Calculated properties

WC gives a neutral Ba-on-Ta antisite in Ba3ScTa2O9 (P-3m1) (30-atom cell) a density of states within about 0.4 eV of the Fermi level of 0.252 states/eV per atom.